tetragonal As4In5P [I4/mmm]; DFT-r2SCAN; atomic volume: 22.5 Å3/atom